r2SCAN, for the best-conducting or the mean polarisation predicts that Mg2HfRu2 (I4/mmm) (remark: above a zero of ε1 at 2.38 eV that is too damped to count) has a lowest plasmon excitation energy (polarization-averaged or polarized along the best-conducting direction) of 12.44 eV. r2SCAN, for the best-conducting or the mean polarisation gives Li2Mg2In (R-3m) a lowest plasmon excitation energy (polarization-averaged or polarized along the best-conducting direction) of 10.94 eV.